Within DFT-PBEsol, YLuO3 in I4/mcm is found to have a volume of 13 Å³/atom.
Within DFT-PBEsol, GeTi2O6 in C222 is found to have a volume of 19 Å³/atom.
Within DFT-PBEsol, HfZrTi2O8 in Imm2 is found to have a mean electron mass of 1.23 m_e.
Within PBE+D3(BJ), WMoS2Se2 in P-6m2 (under biaxial strain of -1.5% in the (0001) plane) (remark: without LO-TO splitting) is found to have a top optical phonon of 463 cm-1.
Within SCAN, h-boron nitride (under biaxial strain of +3% in the (0001) plane) is found to have a mean electron mass of 0.53 m_e.
Within rigid-ion Morse (force field), Ge3SiO8 in Imm2 is found to have a volume of 9 Å³/atom.
An ultrathin sheet of WSeTe was studied in Stillinger-Weber (force field), where its mean in-plane Young's modulus of the sheet equals 102.7 N/m.
Within DFT-PBE, MoTaSi2 in R-3m is found to have an elastic Debye temperature of 290.2 K.